Formula	System	Theory	Remark	Result
α-quartz SiO2	bismuth incorporated on the silicon sublattice (BiSi), most stable configuration of each charge state	DD-r²SCAN	the supercell may bias an open shell's anisotropy; not checked against measurements	formation energy sensitivity to equibiaxial tensile strain in the (001) plane for the defect with charge 0, ∂E_form/∂ε -68 meV/%; dE_f/dε for uniaxial stress ∥ [100] (ε > 0 in tension, q = 0, min. over orientations) -51 meV/%; strain sensitivity of the defect formation energy under [100] uniaxial tensile stress, signed maximum over orientations (q = 0) 11 meV/%
bare Rh(111) surface	C atom (in C5H5Mg; bonded to H, 2 C and Mg; one of 5 alike) of reacted MgCp2 (split into C5H5Mg (on Rh) and C5H5 (on Rh)), coverage = 1.01/nm2	PBEsol ΔSCF on r²SCAN+rVV10 geometries	its lab check passed, but had no case like this; other products may be lower; a charge-transfer final state, so the main line may lie higher	carbon 1s electron binding energy below the Fermi level after calibration against a single experimental peak 284.17 eV